At the r2SCAN+rVV10 level, Y3Si2Te2 (#187) shows a density of 5.54 g/cm³, an energy above competing phases of 32 meV/atom, a cohesive energy of 5.19 eV/atom and a states at Fermi level of 0.23 per eV per atom.
According to r2SCAN+rVV10 with HSE06 band edges, P-3m1 MgCl2(0001) on P63/mmc Sc2O2S(0001) has a valence offset (film less substrate) of -3.41 eV and a conduction offset (film less substrate) of 0.345 eV.
According to r2SCAN, a (001)-oriented surface of Ta2N3F (#12) has a surface energy of 0.37 J/m2.
At the r2SCAN level, InAuNb6 (#123) shows a volume of 18.3 Å³/atom.
According to r2SCAN+rVV10, hexagonal aluminum nitride (10-10) covered by hexagonal zirconium(10-10) has a shortest distance across of 2.09 Å and an interface dipole of -0.344 eV.
At the r2SCAN+rVV10 level, hexagonal molybdenum disulfide (0001) covered by cubic zirconium oxysulfide (110) shows a work of separation of 0.283 J/m², a shortest distance across of 3.11 Å and an interface dipole of 0.297 eV.
At the r2SCAN+rVV10 with HSE06 band edges level, a rhombohedral bismuth(01-12)/cubic barium stannate (100) Schottky contact (remark: this method failed a lab check: a barrier's change between two metals on one substrate) shows an electron barrier of 0.0931 eV and a hole barrier of 2.49 eV.
According to r2SCAN, the (111) surface of Co2Rh2Be3Si (P-4m2) (no spin) has a surface energy of 2.80 J/m2.
According to r2SCAN+rVV10, cubic sodium bromide (100) covered by rock-salt terbium arsenide (100) has a shortest distance across of 2.93 Å and an interface dipole of 1.08 eV.
According to r2SCAN, Ta2BiY2LaO12 (#13) has a bulk modulus of 132 GPa.
At the r2SCAN level, Hf10NiSnSb4 (I422) shows a shear modulus of 61 GPa and a Young's modulus of 159 GPa.
According to r2SCAN+rVV10 with HSE06 band edges, I41/amd YSi2(001) on Fm-3m BaO(100) (remark: this method failed a lab check: a barrier's change between two metals on one substrate) has an electron barrier of 0.0425 eV and a hole barrier of 3.18 eV.
According to r2SCAN+rVV10, cubic gallium antimonide (100) covered by cubic germanium(100) has a work of separation of 1.37 J/m², a shortest distance across of 2.42 Å and an interface dipole of 0.426 eV.
According to r2SCAN+rVV10, antifluorite sodium telluride (111) covered by rhombohedral antimony(0001) has a shortest distance across of 3.23 Å and an interface dipole of 0.775 eV.
According to r2SCAN, a (041)-oriented surface of Be2RuNi2Zr (#65) (treated as non-magnetic) has a surface energy of 2.56 J/m2.
At the r2SCAN level, Cr3VTa2 (#194) shows a formation energy of 0.00 eV/atom.
At the DD-r2SCANH with spin-orbit coupling level, Li4TeO5 (P-1) shows an excess of the least direct gap over the band gap by DD-r2SCANH of 0.19 eV.
At the r2SCAN+rVV10 with HSE06 band edges level, tetragonal zinc tin phosphide (100) grown on tetragonal strontium orthotitanate (001) shows a valence offset (film less substrate) of 2.55 eV and a conduction offset (film less substrate) of 0.733 eV.
At the r2SCAN level, amorphous Ta0.6Al0.4O1.8N0.2/gallium nitride (remark: a learned potential made the glass) shows an insulator density of 5.79 g/cm³ and an insulator's optical permittivity of 3.58.
According to r2SCAN, Ta2HfB2 (#127) has a volume of 13.1 Å³/atom.
According to r2SCAN+rVV10, Fm-3m HfC(100) on P4/nmm ZrSiS(001) has a work of separation of 0.647 J/m², a shortest distance across of 2.92 Å and a contact potential of -0.894 eV.
According to r2SCAN+rVV10, β-TeO3(01-12) covered by trigonal silica(10-10) has a work of separation of 4.07 J/m², a shortest distance across of 1.62 Å and an interface dipole of 1.02 eV.
According to r2SCAN+rVV10 with HSE06 band edges, titanium dioxide (101) (I4_1/amd) grown on rhombohedral magnesium titanate (01-12) has a valence offset (film less substrate) of 0.578 eV and a conduction offset (film less substrate) of -1.10 eV.
According to r2SCAN+rVV10, Ir(111) on Al2O3(01−12) (corundum structure) (remark: this method failed a lab check: a work of adhesion's change between two substrates) has a work of separation of 1.38 J/m², a work of adhesion (at most twice the metal's surface energy) of 1.38 J/m² and a contact angle of 122 degrees.